Computed values

Q: What does r2SCAN+rVV10 give for BiTeI (bismuth telluride iodide) in P3m1, #156?
A: The calculated difference between the minimum direct gap and the fundamental band gap of the freestanding monolayer is 0.35 eV, the monolayer ionization potential is 6.01 eV, the vacuum potential step across an isolated monolayer is 0.38 eV, the calculated band gap shift of the free-standing single layer relative to the bulk is 0.39 eV and the areal magnetization of an isolated monolayer is 0 μB per nm².

Q: What does r2SCAN+rVV10 give for PbBi$_2$Se$_4$ in R$\bar{3}$m, #166?
A: The calculated difference between the minimum direct gap and the fundamental band gap of the freestanding monolayer is 0.19 eV, the monolayer ionization potential is 6.16 eV, the vacuum potential step across an isolated monolayer is 0.00 eV, the calculated band gap shift of the free-standing single layer relative to the bulk is 0.49 eV and the areal magnetization of an isolated monolayer is 0 μB per nm².

Task: estimate the r2SCAN+rVV10 result for GaAsO3 in R-3 (orbitals: As Ga O).
Answer: calculated difference between the minimum direct gap and the fundamental band gap of the freestanding monolayer 0.14 eV, monolayer ionization potential 6.28 eV, vacuum potential step across an isolated monolayer 0.00 eV, calculated band gap shift of the free-standing single layer relative to the bulk 0.66 eV and areal magnetization of an isolated monolayer 0 μB per nm²

Q: What does r2SCAN+D4 give for Zr$_2$Te$_3$Cl$_4$ in Cm, #8?
A: The calculated difference between the minimum direct gap and the fundamental band gap of the freestanding monolayer is 0.00 eV, the monolayer ionization potential is 6.06 eV, the vacuum potential step across an isolated monolayer is 0.57 eV, the calculated band gap shift of the free-standing single layer relative to the bulk is 0.30 eV and the areal magnetization of an isolated monolayer is 0 μB per nm².